First-principles data

compound, symmetry, measured, functional, remark, result
BeAl2S4, I-42m, -, r2SCAN, -, "aa component of the lattice thermal conductivity tensor at 300 K (BTE with r2SCAN force constants) 26.93 W/m-K; lattice thermal conductivity along the b axis at 300 K (BTE, r2SCAN) 26.93 W/m-K; lattice contribution to the c-axis thermal conductivity at 300 K from Boltzmann transport theory at the r2SCAN level 28.43 W/m-K; phonon MFP at 50% of cumulative κL at 300 K from the Boltzmann transport equation with r2SCAN 129.9 nm; isotropic average of the lattice thermal conductivity tensor at 300 K without isotopic disorder (phonon Boltzmann equation, r2SCAN meta-GGA) 27.79 W/m-K; relative weight of four-phonon processes in the scattering of heat-conducting phonons at 300 K (r2SCAN Boltzmann transport) 4.7 %"
LaBi2O4I, P4/mmm, -, r²SCAN+rVV10, -, "aa component of the lattice thermal conductivity tensor at 300 K (BTE with r2SCAN force constants) 8.52 W/m-K; lattice thermal conductivity along the b axis at 300 K (BTE, r2SCAN) 8.52 W/m-K; lattice contribution to the c-axis thermal conductivity at 300 K from Boltzmann transport theory at the r2SCAN level 1.65 W/m-K; phonon MFP at 50% of cumulative κL at 300 K from the Boltzmann transport equation with r2SCAN 24.0 nm; isotropic average of the lattice thermal conductivity tensor at 300 K without isotopic disorder (phonon Boltzmann equation, r2SCAN meta-GGA) 6.23 W/m-K; relative weight of four-phonon processes in the scattering of heat-conducting phonons at 300 K (r2SCAN Boltzmann transport) 15.2 %"
LuScO3, P63cm, "LuScO3 (cubic sesquioxide, Ia-3): thermal conductivity = 3.9 W/(m K) (single crystal, undoped)", r2SCAN, -, "aa component of the lattice thermal conductivity tensor at 300 K (BTE with r2SCAN force constants) 9.25 W/m-K; lattice thermal conductivity along the b axis at 300 K (BTE, r2SCAN) 9.25 W/m-K; lattice contribution to the c-axis thermal conductivity at 300 K from Boltzmann transport theory at the r2SCAN level 8.69 W/m-K; phonon MFP at 50% of cumulative κL at 300 K from the Boltzmann transport equation with r2SCAN 59.2 nm; isotropic average of the lattice thermal conductivity tensor at 300 K without isotopic disorder (phonon Boltzmann equation, r2SCAN meta-GGA) 9.07 W/m-K; relative weight of four-phonon processes in the scattering of heat-conducting phonons at 300 K (r2SCAN Boltzmann transport) 7.1 %"
NbP, I41md, -, r2SCAN, "without scattering by electrons; metallic, and in good metals electrons carry most of the heat; the lattice part leaves out scattering by electrons, so may be too high", "aa component of the lattice thermal conductivity tensor at 300 K (BTE with r2SCAN force constants) 57.72 W/m-K; lattice thermal conductivity along the b axis at 300 K (BTE, r2SCAN) 57.72 W/m-K; lattice contribution to the c-axis thermal conductivity at 300 K from Boltzmann transport theory at the r2SCAN level 38.80 W/m-K; isotropic average of the lattice thermal conductivity tensor at 300 K without isotopic disorder (phonon Boltzmann equation, r2SCAN meta-GGA) 51.41 W/m-K; r2SCAN-BTE phonon thermal conductivity at 300 K, maximised over all directions 57.72 W/m-K"
TiO(SO4), C2/c, -, r2SCAN, -, "aa component of the lattice thermal conductivity tensor at 300 K (BTE with r2SCAN force constants) 2.79 W/m-K; lattice thermal conductivity along the b axis at 300 K (BTE, r2SCAN) 2.01 W/m-K; lattice contribution to the c-axis thermal conductivity at 300 K from Boltzmann transport theory at the r2SCAN level 2.92 W/m-K; phonon MFP at 50% of cumulative κL at 300 K from the Boltzmann transport equation with r2SCAN 6.2 nm; isotropic average of the lattice thermal conductivity tensor at 300 K without isotopic disorder (phonon Boltzmann equation, r2SCAN meta-GGA) 2.58 W/m-K; relative weight of four-phonon processes in the scattering of heat-conducting phonons at 300 K (r2SCAN Boltzmann transport) 23.8 %"
MgAl2O4 spinel, Fd-3m, "thermal conductivity = 15.1 W/(m K) (spinel, ceramic), thermal conductivity = 15 W/(m K) (spinel, single crystal, 298 K)", r2SCAN, -, "aa component of the lattice thermal conductivity tensor at 300 K (BTE with r2SCAN force constants) 35.72 W/m-K; lattice thermal conductivity along the b axis at 300 K (BTE, r2SCAN) 35.72 W/m-K; lattice contribution to the c-axis thermal conductivity at 300 K from Boltzmann transport theory at the r2SCAN level 35.72 W/m-K; phonon MFP at 50% of cumulative κL at 300 K from the Boltzmann transport equation with r2SCAN 87.5 nm; isotropic average of the lattice thermal conductivity tensor at 300 K without isotopic disorder (phonon Boltzmann equation, r2SCAN meta-GGA) 36.29 W/m-K; relative weight of four-phonon processes in the scattering of heat-conducting phonons at 300 K (r2SCAN Boltzmann transport) 2.6 %"
CuZn2GaTe4, I-42m, -, r2SCAN, -, "aa component of the lattice thermal conductivity tensor at 300 K (BTE with r2SCAN force constants) 12.24 W/m-K; lattice thermal conductivity along the b axis at 300 K (BTE, r2SCAN) 12.24 W/m-K; lattice contribution to the c-axis thermal conductivity at 300 K from Boltzmann transport theory at the r2SCAN level 12.05 W/m-K; phonon MFP at 50% of cumulative κL at 300 K from the Boltzmann transport equation with r2SCAN 182.4 nm; isotropic average of the lattice thermal conductivity tensor at 300 K without isotopic disorder (phonon Boltzmann equation, r2SCAN meta-GGA) 12.48 W/m-K; relative weight of four-phonon processes in the scattering of heat-conducting phonons at 300 K (r2SCAN Boltzmann transport) 15.4 %"
Sr2CaAlO4F, Fmmm, -, r2SCAN, -, "aa component of the lattice thermal conductivity tensor at 300 K (BTE with r2SCAN force constants) 2.31 W/m-K; lattice thermal conductivity along the b axis at 300 K (BTE, r2SCAN) 2.42 W/m-K; lattice contribution to the c-axis thermal conductivity at 300 K from Boltzmann transport theory at the r2SCAN level 2.38 W/m-K; phonon MFP at 50% of cumulative κL at 300 K from the Boltzmann transport equation with r2SCAN 8.6 nm; isotropic average of the lattice thermal conductivity tensor at 300 K without isotopic disorder (phonon Boltzmann equation, r2SCAN meta-GGA) 2.37 W/m-K; relative weight of four-phonon processes in the scattering of heat-conducting phonons at 300 K (r2SCAN Boltzmann transport) 17.1 %"
δ′-SrSiO3, P21/c, -, r2SCAN, -, "aa component of the lattice thermal conductivity tensor at 300 K (BTE with r2SCAN force constants) 2.31 W/m-K; lattice thermal conductivity along the b axis at 300 K (BTE, r2SCAN) 2.21 W/m-K; lattice contribution to the c-axis thermal conductivity at 300 K from Boltzmann transport theory at the r2SCAN level 2.22 W/m-K; phonon MFP at 50% of cumulative κL at 300 K from the Boltzmann transport equation with r2SCAN 24.2 nm; isotropic average of the lattice thermal conductivity tensor at 300 K without isotopic disorder (phonon Boltzmann equation, r2SCAN meta-GGA) 2.17 W/m-K; relative weight of four-phonon processes in the scattering of heat-conducting phonons at 300 K (r2SCAN Boltzmann transport) 13.0 %"
ZnAlON, Pmc21, -, r2SCAN, -, "aa component of the lattice thermal conductivity tensor at 300 K (BTE with r2SCAN force constants) 28.86 W/m-K; lattice thermal conductivity along the b axis at 300 K (BTE, r2SCAN) 22.19 W/m-K; lattice contribution to the c-axis thermal conductivity at 300 K from Boltzmann transport theory at the r2SCAN level 25.91 W/m-K; phonon MFP at 50% of cumulative κL at 300 K from the Boltzmann transport equation with r2SCAN 177.3 nm; isotropic average of the lattice thermal conductivity tensor at 300 K without isotopic disorder (phonon Boltzmann equation, r2SCAN meta-GGA) 26.63 W/m-K; relative weight of four-phonon processes in the scattering of heat-conducting phonons at 300 K (r2SCAN Boltzmann transport) 8.5 %"
chalcopyrite AgGaSe2, I-42d, "thermal conductivity = 1.1 W/(m K) (single crystal, in the basal plane), thermal conductivity = 1 W/(m K) (single crystal, along c)", r²SCAN+rVV10, -, "aa component of the lattice thermal conductivity tensor at 300 K (BTE with r2SCAN force constants) 0.70 W/m-K; lattice thermal conductivity along the b axis at 300 K (BTE, r2SCAN) 0.70 W/m-K; lattice contribution to the c-axis thermal conductivity at 300 K from Boltzmann transport theory at the r2SCAN level 0.62 W/m-K; phonon MFP at 50% of cumulative κL at 300 K from the Boltzmann transport equation with r2SCAN 3.9 nm; isotropic average of the lattice thermal conductivity tensor at 300 K without isotopic disorder (phonon Boltzmann equation, r2SCAN meta-GGA) 0.68 W/m-K; relative weight of four-phonon processes in the scattering of heat-conducting phonons at 300 K (r2SCAN Boltzmann transport) 35.0 %"
Rh2Sn3S3, R-3, -, r²SCAN+rVV10, -, "aa component of the lattice thermal conductivity tensor at 300 K (BTE with r2SCAN force constants) 9.56 W/m-K; lattice thermal conductivity along the b axis at 300 K (BTE, r2SCAN) 9.56 W/m-K; lattice contribution to the c-axis thermal conductivity at 300 K from Boltzmann transport theory at the r2SCAN level 10.83 W/m-K; phonon MFP at 50% of cumulative κL at 300 K from the Boltzmann transport equation with r2SCAN 218.3 nm; isotropic average of the lattice thermal conductivity tensor at 300 K without isotopic disorder (phonon Boltzmann equation, r2SCAN meta-GGA) 10.16 W/m-K; relative weight of four-phonon processes in the scattering of heat-conducting phonons at 300 K (r2SCAN Boltzmann transport) 2.9 %"